First-principles data

PBEsol predicts that Pb3 S1 Se1 Te1 (P3m1, No. 156) has a B0 of 52 GPa.
SevenNet-l3i5 (machine-learned potential) predicts that Ag7 Ir1 (Fm-3m, No. 225) has a B0 of 113 GPa.
PET-OMat-S (machine-learned potential) predicts that Zr8In4Zn3Ga (I4/mmm) has a B0 of 93 GPa.
r2SCAN gives Al4 Pd2 Sc3 (P-6, No. 174) (keeping the Sc₃Pd₂In₄ lattice) a B0 of 54 GPa.
PET-OMAD-S (machine-learned potential) gives HfPt2 (I4/mmm) a B0 of 203 GPa.
SevenNet-l3i5 (machine-learned potential) predicts that Mo5 Ti2 (I4/mmm, No. 139) has a B0 of 202 GPa.
PET-OMat-S (machine-learned potential) gives F6 Mg1 Mn1 Pb1 (P312, No. 149) a B0 of 64 GPa.
PBEsol predicts that Sc6C (P-31m) has a B0 of 60 GPa.